First-principles data

Mg3BrCl5, sheet / PBEsol / mean in-plane Young's modulus of the sheet 36.92 N/m
ordered GaS₀.₅Se₀.₅, 2D form / r2SCAN / mean in-plane Young's modulus of the sheet 82.70 N/m